Calculated properties

butanal adsorbed on amorphous SiO2 with 4.1 Si-CH3 per nm², coverage 0.69 per nm², reacted: C5H11O (with CH3 from the surface, on Si)
functional: ωB97M-V//r²SCAN+rVV10
remark: not checked against measurements; one small patch, and a learned potential made the glass; other products may be lower
E_ads for reactive adsorption from the gas phase (negative if exothermic): -2.01 eV

CF2 on NH2/H-terminated Si(100)-(2×1), one of each per dimer, with the NH2 groups all on one side of the dimer row, coverage 0.85 per nm², reacted: CHF2 (with H from the surface, on N)
functional: HSE06-D3//r²SCAN+rVV10
remark: not checked against measurements; other products may be lower
E_ads for reactive adsorption from the gas phase (negative if exothermic): -2.96 eV